At the HSE06 hybrid DFT level, BaGa2Si2O8 (space group C2/c) shows a calculated bandgap energy of 6.00 eV.

At the r2SCAN meta-GGA level, TaMo5 (space group Cmmm, No. 65) shows a calculated bandgap energy of 0.00 eV.

According to HSE06 hybrid DFT, Mg2NbN3 (space group C2/c) has a calculated smallest direct gap of 2.52 eV and a calculated Eg^SOC of 1.94 eV.

According to the study of adsorption in HSE06 (starting from r2SCAN's structures), the (100) surface of Ni3S4 (space group Fd-3m) has an E_ads(H) from HSE06 of -0.56 eV, an adsorption energy E_ads of CO calculated with the HSE06 hybrid functional of -0.015 eV and a HSE06 adsorption energy difference E_ads(H) − E_ads(CO) of -0.54 eV.

At the r2SCAN+rVV10 level, AgCuZnSnTe4 (space group I-4, No. 82) shows a D_calc of 6.00 g cm⁻³, a decomposition energy (negative if stable) of 25 meV atom⁻¹, an atomization energy per atom of 3.02 eV atom⁻¹ and a D(EF) of 0.03 per eV per atom.

According to r2SCAN meta-GGA, Mo16Ni31Ir (space group Fmm2, No. 42) has a V/N of 12.1 Å³/atom.

At the r2SCAN+rVV10 level, GaGeTe(0001) (space group P-3m1, No. 164) shows a semilocal EA of 3.84 eV and an ionization potential (semilocal DFT) of 4.68 eV.

At the HSE06+D3 level, the V_S^0 defect in Bi4GeS7 (space group P-3m1, No. 164) (S-rich chemical potentials) shows an E_form of 1.63 eV.

At the r2SCAN+rVV10 level, In4Se3S2 (space group C2/m, No. 12) shows an E_f of -0.62 eV atom⁻¹.

According to G0W0@r2SCAN, before the exciton, 3C-SiC (space group F-43m, No. 216) has a calculated G0W0 band gap without excitonic effects of 2.57 eV.

At the r2SCAN meta-GGA level, MgGeAs2 (space group I-42d) shows a D_calc of 4.14 g cm⁻³ and a decomposition energy (negative if stable) of 8 meV atom⁻¹.

According to r2SCAN meta-GGA, Sr2Bi2S5 (space group P-3m1, No. 164) has an Eb (hydrogenic donor) of 19.0 meV, an aB* of a hydrogen-like donor of 14.3 Å and an effective static dielectric constant seen by a point charge of 27.9.

At the r2SCAN+U level, the V_O^0 defect in Pt2CrTaO8 (space group Immm, No. 71) (O-rich chemical potentials) shows an E_form of 2.97 eV.

At the r2SCAN meta-GGA level, CaZrGeO5 (space group P-1, No. 2) shows an E_f of -2.98 eV atom⁻¹.

At the RPBE level, the (110) surface of Pd4GeSb (space group Pnma) shows a work function φ of 4.43 eV.

At the r2SCAN meta-GGA level, LiSc4Pt3(105) (space group I4/mmm, No. 139) shows a γ_surf of 1.41 J m-2.

At the r2SCAN meta-GGA level, Sc8ZrN6(2-1-16) (space group R-3, No. 148) shows a work function φ of 2.52 eV.

According to r2SCAN+rVV10, Cs15NaTa8I48 (space group Cm) has a maximum atomic magnetic moment μ_max of 0.70 μB, a magnetization of 0.03 T and a FM stabilisation energy against the most favourable competing order of 1 meV per magnetic atom.

According to r2SCAN meta-GGA, a dilute Cu solute in ordered Zr0.5Ti0.5N (space group R-3m, No. 166) has a dissolution energy of copper of 0.93 eV, a solution energy of Cu at the solubility limit of 0.93 eV, a volume change per Cu solute atom of -3.3 Å^3 and a ΔH_sol(saturation) − ΔH_sol(elemental reference) of 0.00 eV.

According to r2SCAN+rVV10, against HSE06's band edges, interstitial Cu in Sr3PdAs2 (space group Pnma) has a donor level below the CBM of 0.06 eV and an ionisation energy of the defect's deepest level with respect to the closer band edge of 0.06 eV.

At the r2SCAN meta-GGA level, TiTa2B2(221) (space group P4/mbm, No. 127) shows a γ_surf of 3.31 J m-2.

According to r2SCAN meta-GGA, Zr4AlN2 (space group Cmcm, No. 63) has an E_f of -1.29 eV atom⁻¹.

At the HSE06 hybrid DFT level, the V_S^0 defect in TlPt2S3 (space group P-3m1, No. 164) shows a change in total supercell magnetisation on introducing a vacancy of 0.00 μB.

At the r2SCAN+rVV10 level, Y5NiS4 (space group C2/m, No. 12) (remark: 81% if the elements aren't told apart) shows a proportion of the equilibrium particle surface occupied by the dominant facet type of 53 %.